Computed values

compound, symmetry, case, method, remark, result
Si, -, "complex of a gold substitutional and vanadium at an interstitial site, net magnetization 2 μB (q = 0), 3 μB (q = -1)", DD-r²SCAN, "other motions may carry the capture; such barriers missed their lab check, and real ones can be far lower", "activation barrier for capture of a hole at charge -1, Marcus model 1.26 eV"
β-Ga2O3, "C2/m, #12", "point defect Au_Ga, at the Ga site with 6 O neighbors (average distance 2.00 Å), spin moment 0 μB in the +2 charge state and 1 μB in the +1 charge state", DFT-HSE06, "such barriers missed their lab check, and real ones can be far lower", "Marcus electron-capture barrier, q = +2 0.45 eV"